First-principles data

Calculations on the recoil ejection of H from the surface of (111) face of silicon with one hydrogen atom bonded to each outermost atom (one trajectory with 3.642 eV imparted along the outward normal to the topmost atom, H, held to the surface by 1 H-Si bond, 1.15 nm² surface cell at 0 K) with r2SCAN molecular dynamics yield a maximum attractive force on the departing H atom of 2.93 eV/Å, a height gained by the hydrogen atom at the force maximum of 0.53 Å, an off-normal flight angle at the point of H escape of 0 degrees, a lateral KE of the ejected H as it comes clear of 0.00 eV, a slab kinetic energy as the H atom clears the surface of 0.03 eV and a maximum atomic displacement in the slab as the H atom clears the surface of 0.07 Å.
Calculations on the (F_O–Sn_Hf) defect complex in monoclinic HfO2 (charge -1, on the O site with 3 Hf at 2.04 to 2.14 Å, atom: F with 2 Hf at 2.05 to 2.19 Å, 1 Sn at 2.38 Å and 2 O at 2.41 to 2.64 Å, part of the defect) with r2SCAN ΔSCF (remark: such values missed their lab check, which had only other elements) yield a ΔE_B(F 1s) relative to F_O (q = +1) of -1.17 eV, an initial-state term of ΔE_B(F 1s) (reference: F on the O site, defect charge +1) of -0.95 eV and a F 1s XPS shift due to final-state effects (referenced to fluorine substituting for oxygen in the +1 charge state) of -0.22 eV.
Calculations on the (C_O–F_O) defect complex in β-Ga2O3 (#12) (charge 0, spin 1/2, on the O site with 3 Ga at a mean 1.91 Å and the O site with 3 Ga at a mean 1.87 Å, about C1 symmetry, nucleus: Ga with 1 C at 1.87 Å and 3 O at 1.87 to 1.90 Å, 1.87 Å from the atom with the most spin) with DFT-HSE06 (remark: this charge is never the stable one) yield a ⁶⁹Ga nuclear quadrupole coupling eQV_zz/h of -43.2 MHz, an electric field gradient asymmetry parameter of 0.35, a Voronoi atomic spin population ρ of 0.013 electrons, an atomic s spin population ρ_s (PAW sphere) of -0.009 electrons, a PAW-sphere p spin population of the atom of -0.002 electrons and an atomic d spin population ρ_d (PAW sphere) of 0.015 electrons.
Calculations on the gas-phase dissociative electron attachment e⁻ + SbH2 → SbH + H⁻ with r2SCAN-D4//ωB97X-D3(BJ) (remark: not checked against measurements) yield a thermochemical threshold E_th(0 K) of 1.92 eV.
Calculations on an In atom (with a share of the trapped electrons; neighbours O at 2.11, 2.16, 2.26 and 2.28 Å; nearest metal In at 2.72 Å; 4.43 Å from the defect) at interstitial H (charge -1; as a hydroxyl; nearest metals Ga at 2.3 Å, In at 2.5 Å, In at 2.5 Å, In at 2.8 Å and Ga at 2.9 Å) in a-In–Ga–Zn–O with cation ratio In:Ga:Zn = 3:1:1 with DFT-r2SCAN (remark: such values missed their lab check, which had only other elements; a learned potential made the glass; it may ionize in a larger cell; metals trap two of the electrons, and in HSE06 such forms are almost never as stable as charge +1; includes a lasting rearrangement of the glass) yield a ¹¹⁵In NQCC (C_Q) of -277 MHz and a quadrupolar asymmetry parameter η_Q of 0.56.
With RPBE ΔSCF on r2SCAN+rVV10 geometries, we obtain for a C atom (bonded to 3 H and C; 2.7 Å above the adsorbate-free surface's top heavy atom) of intact adsorbed AlEt3 on pristine (001) facet of C54-type TiSi2 (at a coverage of 0.64/nm²) (remark: not checked against measurements; the thin slab distorts; the surface is metastable, as it has a lower form) a core-level C 1s binding-energy shift (relative to C bonded to 3 H and C in gaseous AlEt3, after adding the adsorbate-free surface's work function) of -1.69 eV.
Calculations on the reaction toluidine → C7H8N* + H* (by C-H scission; toluidine = p-toluidine) on Cu(111) (clean surface) (0.88 nm² supercell, gas pressure 10 Pa) with transition-state theory on rev-vdW-DF2//r2SCAN+rVV10 (remark: this method missed its lab check on sticking probabilities; assumes that the H is carried off) yield a log10 of net reaction events per site per second at 150 °C, disregarding competing reactions of -4.7, a log10 of net reaction events per site per second at 250 °C, disregarding competing reactions of -4.0, a log10 of net reaction events per site per second at 350 °C, disregarding competing reactions of -3.5 and a log10 of net reaction events per site per second at 450 °C, disregarding competing reactions of -3.1.
Calculations on an O atom (bonded to 2 In and 2 Zn; 2.63 Å from the defect) at an O vacancy (charge 0; the missing O was bonded to 4 In; nearest metals In at 1.7 Å, In at 1.8 Å, In at 2.5 Å, Zn at 2.9 Å and In at 2.9 Å) in a-InZnO (In:Zn = 1:2) with DFT-r2SCAN (remark: not checked against measurements; a learned potential made the glass; includes a lasting rearrangement of the glass; with the core hole its sign may differ) yield an O 1s BE shift (initial state only) vs. mean O BE of the defect-free film of 0.38 eV and an O 1s binding energy shift in the initial-state approximation, relative to the same atom without the defect of 0.25 eV.